Task: estimate the r2SCAN+SOC result for an Al_Pt⁰ center (8-fold site) in tetragonal Y₂TiPt₃Al₄ (P4̄m2) (supercell size: 30 atoms).
Answer: density of states N(E) averaged over approximately E_F ± 0.4 eV 0.609 states/eV per atom

Task: estimate the HSE12 result for a N_O center (site 3 of 3) in monoclinic Ru₂O₅ (C2/c) (1 out of 20) (remark: doubtful: the cell isn't fully relaxed).
Answer: density of states N(E) averaged over approximately E_F ± 0.4 eV 0.191 states/eV per atom

Task: estimate the v2-sregTM result for S substituting for Sb (next to 1 In and 5 Sn) in InSn2Sb3 (I4/mmm) (1 in 15) (remark: doubtful).
Answer: density of states N(E) averaged over approximately E_F ± 0.4 eV 0.462 states/eV per atom

Q: What does DFT-PBEsol give for a Cu_Sn⁰ center (site 1 of 2) in monoclinic CuGaSn₃O₈ (Cm) (supercell size: 26 atoms)?
A: The density of states N(E) averaged over approximately E_F ± 0.4 eV is 0.458 states/eV per atom.

Q: What does DFT-HSE06 give for an Agᵢ⁰ center in tetragonal Sr₂AgCu₃P₄ (P4̄m2) (supercell size: 30 atoms)?
A: The density of states N(E) averaged over approximately E_F ± 0.4 eV is 0.254 states/eV per atom.

Task: estimate the DFT-r2SCAN result for rhombohedral La₃Ir₈In (R3m).
Answer: density of states N(E) averaged over approximately E_F ± 0.4 eV 0.910 states/eV per atom

Q: What does DFT-HSE06 give for an Au_Rh center (site 1 of 3) in orthorhombic La₂Rh₅B₄ (Fmmm) (1 out of 15)?
A: The density of states N(E) averaged over approximately E_F ± 0.4 eV is 0.280 states/eV per atom.

Task: estimate the DFT-PBEsol result for a Lu_Sc center in monoclinic ScRh₄ (C2/m) (1 out of 6).
Answer: density of states N(E) averaged over approximately E_F ± 0.4 eV 1.051 states/eV per atom